orthorhombic K₂BaTe₃ (potassium barium telluride) [Cmcm]
functional: a learned potential, on a structure that the potential relaxed and DFT didn't
volume of the MLFF-optimized structure without DFT optimization: 40.39 Å³/atom
MLFF formation energy E_form of the MLFF-optimised structure without DFT re-optimisation: -1.273 eV atom⁻¹
MLIP energy above competing phases (MLIP-relaxed structure, no DFT relaxation): 78 meV/atom

Ca4Ti5P2O9 [P21/c]
functional: a learned potential, on a structure that the potential relaxed and DFT didn't
volume of the MLFF-optimized structure without DFT optimization: 12.69 Å³/atom
MLFF formation energy E_form of the MLFF-optimised structure without DFT re-optimisation: -2.856 eV atom⁻¹
MLIP energy above competing phases (MLIP-relaxed structure, no DFT relaxation): 63 meV/atom